## zinc-blende GaAs in F-43m, B on Ga's site next to O on As's site, charge 0, spin 1/2, about C3v symmetry, nucleus: As with 4 Ga at 2.45 to 2.46 Å, 5.85 Å from the atom with the most spin, mean of 3 alike
HSE06 results
remark: this charge is never the stable one; the isotropic part lacks core polarization; in a test radical the isotropic part was over 25% off the all-electron value
smallest-magnitude principal value of the ⁷⁵As hyperfine tensor: 64.3 MHz
⁷⁵As principal hyperfine coupling constant of intermediate magnitude: 65.5 MHz
arsenic-75 hyperfine tensor eigenvalue with the largest absolute value: 84.7 MHz